Calculated properties

crystal, space group, theory, result
CsZnPO4, Pnma, r²SCAN+rVV10, formation energy from the elements -2.34 eV/atom
Ce3Al, Pm-3m, DFT (r2SCAN), total magnetic moment per atom 0.96 Bohr magnetons per atom